First-principles data

formula & space group & case & method & remark & result \\
\hline
triclinic C32H22Br2O2 & No. 2 & - & TASK & doubtful & mean electron mass 3.72 m_e \\
orthorhombic W3Ta2C2N3 & No. 38 & -4.5% equibiaxial strain in (010), other strain components zero & r²SCAN & - & mean distance to the nearest neighbour 2.122 Å; shortest distance from N to its first shell of neighbours 2.106 Å; longest distance from N to its first shell of neighbours 2.156 Å \\